Compound, Symmetry, Case, Method, Remark, e²qQ/h (⁹¹Zr) [MHz], net spin within the atom's Voronoi cell [electrons]
HfZrO4 (HZO), Pc, "silicon–silicon defect pair (SiHf–SiHf), polar orthorhombic phase, Hf and Zr in alternate (001) planes, charge +1, spin 1/2, about C1 symmetry, nucleus: Zr with 7 O at 2.09 to 2.29 Å, 3.7 Å from the atom with the most spin", DD-PBE0 on HSE06 geometries, "a lower, rearranged state exists", 33.0, 0.000
baddeleyite (zirconia), -, "lanthanum dopant on a zirconium site (LaZr), charge +2, spin 3/2, about C1 symmetry, nucleus: Zr with 7 O at 2.03 to 2.33 Å, 9.43 Å from the atom with the most spin", r²SCAN on HSE06 geometries, "a lower, rearranged state exists", 24.8, 0.005